Calculated properties

The (100) surface of BaMg2AgZn in I4mm (9.1 Å film) was studied in MS0, where its computed energy band gap equals 0.00 eV.

CsTbS2 in R-3m was studied in DFT (r2SCAN), where its computed energy band gap equals 1.31 eV.